Computed values

| crystal | case | functional | remark | log10 of the forward rate constant in s⁻¹ (200 °C) | log10 of the forward rate constant in s⁻¹ (300 °C) | log10 of the forward rate constant in s⁻¹ (400 °C) | log10 of the reaction probability per collision from the gas (300 °C, if the layer doesn't block it) |
|---|---|---|---|---|---|---|---|
| the reaction Ru(C2H5)Cp(CO)2* → Ru(C2H4)Cp(CO)2* + H* on Ru(0001) precovered with 5.0 C2H5 per nm² | 1.59 nm² cell | harmonic transition-state theory on rev-vdW-DF2 | this method missed its lab check on clean surfaces' barriers; the layer rearranges into a higher form than its reference, and a lower one may exist; the search may have missed a lower arrangement of the layer; may be too fast, as any rise to the separated fragments isn't counted | 3.1 | 4.8 | 6.1 | -6.6 |